formula & symmetry & case & method & remark & result \\
\hline
surface reaction CHNH(a) → CH(a) + NH(a) over Al-terminated TiAl(110) (γ phase) & - & - & r2SCAN+rVV10//rev-vdW-DF2 & not checked against measurements; the slab's lower magnetic state isn't used & reaction energy (each species adsorbed separately) -1.47 eV \\
clean TiN(100) surface & - & reaction RuCp2 → C10H9Ru* + H* (by C-H scission, with the H going to the surface's N; RuCp2 = bis(cyclopentadienyl)ruthenium) at a full inhibitor layer of butylphosphonic acid (bound by BuPO3H2 → PC4H10O3* + ½ H2; 5.6 per nm²), 1.78 nm² slab cell, gas phase at 10 Pa & transition-state theory on r2SCAN+rVV10 & not checked against measurements; a surface atom is drawn up, over an unknown barrier; from a constrained structure, not a true saddle; its electronic state is in doubt; with estimated vibrations & log10 of the prefactor of the reaction from the adsorbed state in s⁻¹ (250 °C) 12.8; log10 of the rate constant of the reaction from the adsorbed state in s⁻¹ (250 °C) -127.5 \\
amorphous InGaZnO4 & - & O atom (bonded to 2 In and 2 Zn; 3.17 Å from the defect) at an O vacancy holding one H (charge +1; as H on metal; the missing O was bonded to 1 In and 2 Zn; nearest metals Zn at 2.0 Å, In at 2.1 Å, Zn at 2.3 Å, Ga at 2.8 Å and Ga at 3.0 Å) & r2SCAN meta-GGA & not checked against measurements; a learned potential made the glass; without the cell's charged background, about 0.2 eV higher per unit of positive charge; with the core hole its sign may differ & initial-state O 1s binding-energy shift (relative to its element's mean in the defect-free film) -0.29 eV; initial-state O 1s binding-energy shift (relative to the same atom without the defect) 0.00 eV \\
Cu replacing Co at the Σ11 (113)[1-10] STGB in fluorite-structure CoSi$_2$ & - & solute concentration at the boundary of 1 atom/0.94 nm² & RPBE & not checked against measurements; the fracture surfaces are metastable & Rice-Wang change in the work of separation per solute atom (negative if embrittling) (solute left where the cleavage finds it) -0.57 eV \\
a-Al$_2$O$_3$ with a surface OH coverage of 7.2 per nm² & - & reaction [C8H17S]* + MoCl5 → Cl* + [C8H17S]MoCl4 at a full inhibitor layer of 1-octanethiol (bound by OctSH + OH* → C8H17S* + H2O; 4.5 per nm²), less one molecule per cell,, 1.11 nm² slab cell, gas phase at 10 Pa & transition-state theory on optB88-vdW//r2SCAN+rVV10 & not checked against measurements; in the adsorbed product the ligand only bridges to the surface; one patch of a glass that a learned potential made; the slab has a lower form; with estimated vibrations & Arrhenius activation energy of desorption of the gaseous product (400 °C) 1.51 eV; log10 of the rate constant of desorption of the gaseous product in s⁻¹ (400 °C) 10.4 \\
a-Si$_3$N$_4$ with 4.3 NH$_2$/nm² and 4.3 NH/nm² & - & reaction N-H* + Ru(tmm)(CO)3 → N-Ru(CO)3(tmm·H)* (Ru(tmm)(CO)3 = tricarbonyl(trimethylenemethane)ruthenium) at a full inhibitor layer of trichloro(propyl)silane (bound by Si(nPr)Cl3 + H* → SiC3H7Cl2* + HCl; 2.6 per nm²), less one molecule per cell,, 1.16 nm² slab cell, gas phase at 10 Pa & transition-state theory on ωB97M-V//r2SCAN+rVV10 & not checked against measurements; from a constrained structure, not a true saddle; its edge-sharing tetrahedra may be unusually reactive; one patch of a glass that a learned potential made; the slab has a lower form; the true top may be higher; with estimated vibrations & log10 of the rate constant of the reaction from the adsorbed state in s⁻¹ (250 °C) -1.6 \\
bare Ir(111) & - & Br atom (bonded to 3 Ir of the surface) of adsorbed atomic Br, coverage 0.98 per nm² & PBEsol ΔSCF on r2SCAN+rVV10 geometries & - & core-level Br 3d5/2 binding energy (from the Fermi level, calibrated to one measured line) 69.38 eV \\
gaseous HN3 & - & name: hydrazoic acid & r2SCAN-D4//ωB97X-D3(BJ) & not checked against measurements; the ion is at best metastable & anion vertical detachment energy 1.24 eV \\
5-atom molybdenum nucleus on the graphene surface & - & not reacted with the substrate & rev-vdW-DF2 & the same calculation in r2SCAN+rVV10 missed its lab check; the program warned about an electronic state & energy of the heaped or upright form less the flat-lying form -1.76 eV \\
P21/c-phase Hf$_{0.5}$Zr$_{0.5}$O$_2$ with 6.25% of cation sites Al, 6.25% of cation sites Gd and 3.12% of O sites vacant to compensate charge & - & relaxed lattice parameters and positions (zero stress), one Hf$_{14}$Zr$_{14}$Al$_2$Gd$_2$O$_{62}$ SQS, no configurational averaging & HSE06 hybrid DFT & not checked against measurements; a more distorted form of the stress-free monoclinic phase is lower & mean optical permittivity 4.25 \\
GaF$_3$ (amorphous) & - & reaction Ga* + 3 F* + 3 Hacac(g) → Ga vacancy + Ga(acac)3(g) + 3 HF(g) at a top Ga atom (originally bonded to 5 F), A = 1.39 nm² per surface cell & rev-vdW-DF2//r2SCAN+rVV10 & r2SCAN+rVV10 missed its lab check on which materials etch; one site of one small amorphous model & overall reaction energy per atom removed 1.55 eV \\
amorphous In-Ga-Zn oxide (In:Ga:Zn = 1:3:6) & - & O atom (bonded to 2 In, 1 Ga and 1 Zn; 3.23 Å from the defect) at an O vacancy (charge +2; the missing O was bonded to 1 In and 2 Zn; nearest metals In at 2.1 Å, Zn at 2.3 Å, Zn at 3.0 Å, Ga at 3.3 Å and Zn at 3.4 Å) & HSE06 on r2SCAN geometries & such values missed their lab check; a learned potential made the glass & quadrupole coupling C_Q of ¹⁷O -3.95 MHz \\
CuAu-type NaBi & - & structure optimized with r2SCAN & LAK & without dispersion, so weakly bound layers or chains may lie too far apart; the lattice has imaginary phonons at 295 K in one or more functionals & product ρλ of resistivity and mean free path (constant mean free path, along a) 9.36 ×10⁻¹⁶ Ω m²; product ρλ of resistivity and mean free path (constant mean free path, along c) 32.6 ×10⁻¹⁶ Ω m²; product ρλ of resistivity and mean free path (constant mean free path, from the conductivity's mean over directions) 12.3 ×10⁻¹⁶ Ω m² \\
rutile cell of 8 TiO$_2$ formula units with 1 Ti replaced with Ba and 2 H inserted interstitially & - & most stable of the configurations tested, unstressed, monoclinic Cm, axes as in ideal rutile with a ≤ b & DFT-LDA & the same calculation in PBEsol on the r2SCAN+rVV10 structure missed its lab check; the rutile cell is partly reconstructed & optical permittivity along a 5.45; optical permittivity along b 5.74; optical permittivity along c 6.01 \\
antipolar orthorhombic (Pbca) Hf0.5Zr0.5O2 with Y on 6.25% of the cation sites, Sc on 6.25% of the cation sites and compensating vacancies on 3.12% of the O sites & - & stress-free, one quasi-random Hf14Zr14Y2Sc2O62 cell & r2SCAN meta-GGA & not checked against measurements; the polar phase is strongly distorted & energy relative to the polar Pca21 phase 0.7 meV per formula unit \\
*MoN(CO) → *Mo(CO) + *N over Mo(110) & - & - & harmonic transition-state theory on optB88-vdW//rev-vdW-DF2 & the same calculation in rev-vdW-DF2 missed its lab check on barriers & log10 of the forward rate constant in s⁻¹ (200 °C) 6.3; log10 of the forward rate constant in s⁻¹ (300 °C) 7.4; log10 of the forward rate constant in s⁻¹ (400 °C) 8.2; log10 of the backward rate constant in s⁻¹ (300 °C, per site at unit coverages) 11.0 \\
HF$_2$⁻ attack on cluster-modeled low-k organosilicate (SiF$_3$-CH$_3$) in water with Si-C bond rupture & - & no further explicit waters, etchant at 1 mol/L, associative path & ωB97M-V/SMD//B3LYP-D4 & this method missed its lab check; the change with temperature is unreliable; with so few waters the separated reactants lie too high, so the etchant seems too reactive & Gibbs energy barrier at 80 °C (largest rise from the reactants or any minimum reached first) 115.3 kJ/mol; log10 of the Eyring rate per bond in s⁻¹ (80 °C, 1 mol/L of etchant) -4.2 \\
Ga-Zn-O in the amorphous phase (Ga:Zn at. ratio 1:2) & - & H atom (neighbours Zn at 1.72 Å (which has 5 O), Ga at 1.95 Å (4 O); nearest O at 2.28 and 2.29 Å) with the most spin in its sphere at interstitial H (charge 0; as H on metal; nearest metals Zn at 1.7 Å, Ga at 1.9 Å, Ga at 2.7 Å, Zn at 2.9 Å and Ga at 2.9 Å) & HSE06 on r2SCAN geometries & a learned potential made the glass; the structure isn't a minimum in HSE06; this form is never the stable one in HSE06 & isotropic ¹H hyperfine coupling 944 MHz; principal ¹H hyperfine value (smallest in size) 941 MHz; principal ¹H hyperfine value (middle in size) 944 MHz; principal ¹H hyperfine value (largest in size) 947 MHz \\
clean Si(001)-2×1 terminated by a monolayer of As & - & reaction Sn (adatom) + As (top layer) → Sn (top layer) + As (adatom) (incorporation of an adatom), lateral cell area of 2.36 nm² & HSE06-D3(BJ)//r2SCAN+rVV10 & not checked against measurements & incorporation energy (negative if favourable) 1.03 eV \\
rutile cell of 8 TiO$_2$ formula units with 2 Ti replaced with Sc and 1 O atom removed & - & lowest arrangement found, (110) film clamped to the lattice of RuO2, space group Imm2, the ideal rutile cell's axes a ≤ b, single domain at 0 K and fixed strain & r2SCAN+rVV10 with PBEsol's Born charges and ε∞ & this method missed its lab check; for one orientation of the dopants; undoped rutile TiO2 comes out much too soft & mean static permittivity 32.0; static permittivity normal to the film 17.9; static permittivity along a 26.5; static permittivity along b 26.5; static permittivity along c 43.1 \\
pristine Ru(0001) & - & HfCl4 adsorbed on a full inhibitor layer of ethanethiol (bound by EtSH → C2H5S* + ½ H2; 6.3 per nm²), less one molecule per cell,, slab cell with a surface area of 1.57 nm² & r2SCAN+rVV10 & - & shortest distance from the molecule's Hf to an inhibitor's H 2.86 Å; height of the precursor's Hf above the undisturbed layer's top heavy atom 2.8 Å; net Bader charge of the adsorbed molecule -0.06 e \\
NiCl$_2$(10-14) slab & - & reaction Ni(OiPr)* + Cl* + iPrOH(g) → Ni(OiPr)2* + HCl(g) at a top Ni atom (originally bonded to 5 Cl), A = 1.44 nm² per surface cell & ωB97M-V//r2SCAN+rVV10 & not checked against measurements & reaction energy of the ligand's uptake 0.63 eV \\
unsupported (110) nanosheet of 10 cation layers taken from cubic rock-salt MgO (Fm-3m) & - & 2×2 surface unit cell, area 50 Å², NH$_3$ adsorbed on both sides, 1 on each & PBEsol on r2SCAN+rVV10 geometries & not checked against measurements; sensitive to the arrangement of H & magnitude of the difference between its faces' vacuum levels 0.00 eV \\
ZrMoGe & Pnma & structure optimized with r2SCAN, axes chosen so that c > a > b & HSE06 hybrid DFT & - & ballistic conductance per area (across the (001) plane) 0.319 ×10¹⁵ S/m²; ballistic conductance per area (across the (100) plane) 0.349 ×10¹⁵ S/m²; ballistic conductance per area (across the (010) plane) 0.252 ×10¹⁵ S/m²; ballistic conductance per area (across the (110) plane) 0.267 ×10¹⁵ S/m²; ballistic conductance per area (across the (101) plane) 0.330 ×10¹⁵ S/m²; ballistic conductance per area (across the (011) plane) 0.258 ×10¹⁵ S/m² \\